Ru(PhEt)(chd) adsorbed on Ru(10-15) precovered with 1.2 PhEt per nm², 1.69 nm² cell, PhEt: ethylbenzene, chd: 1,3-cyclohexadiene / rev-vdW-DF2 (remark: an adsorbate's ring lies on the surface, and has nearly left its metal) / net Bader charge on the adsorbate: -0.88 e / work function change on adsorption: -0.38 eV / highest harmonic wavenumber of the adsorbate: 3100 cm-1
RhO(CH2CHCHCH2) adsorbed on Rh(100) / rev-vdW-DF2 / net Bader charge on the adsorbate: -0.69 e / work function change on adsorption (one adsorbate per 1.16 nm²): -0.64 eV / highest harmonic wavenumber of the adsorbate: 3017 cm-1